Computed values

Task: estimate the r²SCAN+rVV10 result for a-Al–Si–O (27.3 at.% Al, 10.6 at.% Si and 62.1 at.% O) (remark: a learned potential made the glass).
Answer: average Born effective charge of Al 2.75 e, average Born effective charge of O -1.76 e and average Born effective charge of Si 3.22 e

Q: What does r²SCAN+rVV10 give for a-Hf–Mg–O–N (26.1 at.% Hf, 12.9 at.% Mg, 53.1 at.% O and 7.9 at.% N) (remark: a learned potential made the glass; this method failed its lab check; its conductivities tend to be low)?
A: The vibrational thermal conductivity at 600 K in the Allen–Feldman model is 0.969 W/m·K.

Q: What does r²SCAN+rVV10 give for amorphous As38Ge32Te30 (remark: a learned potential made the glass)?
A: The material density is 5.22 g/cm^3.

Q: What does DFT-r2SCAN give for an oxygen interstitial in a-Si4N2O5 (mean over sites) (remark: the same calculation in HSE06 failed its lab check in oxides; a learned potential made the glass)?
A: The donor level (0/+) above Ev is -0.02 eV, the acceptor level (-/0) above Ev is 1.98 eV, the double acceptor level (2-/-) above Ev is 1.76 eV and the transition level (2-/0) above Ev is 1.87 eV.